1. MoGd2O6 (I4_1/acd, No. 142): r2SCAN+U net moment 0.0 μB/atom
2. Rh5Sc2Sb (Pbam, No. 55): r2SCAN net moment 0.0 μB/atom
3. NaInSe2O8 (C2/m, No. 12): r2SCAN+rVV10 net moment 0.0 μB/atom
4. SnLa16Si11 (P-4, No. 81): r2SCAN net moment 0.0 μB/atom
5. Cs3PbCu4(SO4)8 (P1): r2SCAN+U (remark: the magnetic order is undecided) net moment 0.1 μB/atom
6. RuGa15Bi8P8 (C2): r2SCAN+rVV10 net moment 0.0 μB/atom
7. GaInZn2O5 (P6_3/mmc, No. 194): r2SCAN net moment 0.0 μB/atom
8. La2MgMnO6 (R-3): r2SCAN (remark: the magnetic order is undecided) net moment 0.0 μB/atom
9. La3BiO7 (Cmcm): HSE06 net moment 0.0 μB/atom
10. Y3Sb2Se (Immm, No. 71): r2SCAN net moment 0.0 μB/atom
11. Pt2Ca3P3 (Cmcm, No. 63): r2SCAN net moment 0.0 μB/atom
12. Sr2MgUO6 (P21/c): r2SCAN+rVV10 net moment 0.0 μB/atom
13. Ti2RbOSe2 (P4/mmm, No. 123): r2SCAN net moment 0.0 μB/atom
14. Ni3Sn-type CdMg3: r2SCAN net moment 0.0 μB/atom
15. SrYScTe4 (Pnma): HSE06 net moment 0.0 μB/atom
16. Ce3Rh4 (R-3): r2SCAN net moment 0.0 μB/atom
17. CsCl-type FeSi: r2SCAN net moment 0.0 μB/atom; vs measured: FeSi (phase not stated): saturation moment per atom 0.1 μB (5 K, disordered alloy, per Fe atom, magnetisation measurements)
18. BeZn3S4 (I-42m, No. 121): r2SCAN net moment 0.0 μB/atom
19. BaNd2S4 (Pnma): HSE06 (remark: 4f moments left out) net moment 0.0 μB/atom
20. ZnMg4O5 (I4/m, No. 87): HSE06+D3 net moment 0.0 μB/atom
21. Pd3Se4 (C2/m, No. 12): r2SCAN+rVV10 net moment 0.0 μB/atom
22. Nb2TiO6 (P321, No. 150): r2SCAN net moment 0.2 μB/atom
23. MnLa2N3 (P1, No. 1): r2SCAN net moment 0.2 μB/atom
24. Ga17AlO42As6 (P1, No. 1): r2SCANh net moment 0.0 μB/atom
25. Nb3MgO8 (Cm, No. 8): r2SCAN net moment 0.0 μB/atom
26. Na6MgZr3Si2O24P4 (P1, No. 1): r2SCAN+rVV10 net moment 0.0 μB/atom
27. Ni4Pa3Si4 (Immm, No. 71): r2SCAN net moment 0.0 μB/atom
28. Al2CaAs2O7 (R32, No. 155): r2SCAN net moment 0.0 μB/atom
29. TiZr2C3 (P-3m1, No. 164): r2SCAN net moment 0.0 μB/atom
30. ZrK4O4 (P-1, No. 2): r2SCAN+rVV10 net moment 0.0 μB/atom
31. Pt8LaSrB2 (P6/mmm, No. 191): r2SCAN net moment 0.0 μB/atom
32. CuPd6Mn2 (P4_2/mnm, No. 136): r2SCAN net moment 0.0 μB/atom